When Y2ScTi3Pt3 (space group Amm2) is calculated with mBEEF (remark: doubtful: it includes the strain energy of another functional's geometry), the energy relative to the composition-weighted average of ScTiPt and YTiPt in their P-62m forms is 3.540 meV per atom.